DFT results

| Crystal | Symmetry | System | Functional | Result |
|---|---|---|---|---|
| InGa5AsSb5 | P3m1 | ε = +2.4% along [0001], all other strain components zero | AM05 | energy relative to the unstrained cell 4.870 meV/atom; uniaxial stress, positive in tension 2.351 GPa |
| BaHfS4 | C2/c | - | r2SCAN | energy of formation -1.65 eV per atom |